Calculations on Al2 Ge1 In2 Mg1 O8 [Cm] with DFT-r2SCAN yield a cell volume per atom of 11 Å3/atom.